Simulation summary

Formula	System	Method	TS bond length of the Al–C bond that is cleaved [Å]	Lower bound on the imaginary vibrational wavenumber of the transition state [1/cm]
unpassivated Re(0001) surface	reaction AlMe3 → AlMe2* + Me* (dissociative adsorption), 1.05 nm² cell	r²SCAN+rVV10	2.30	95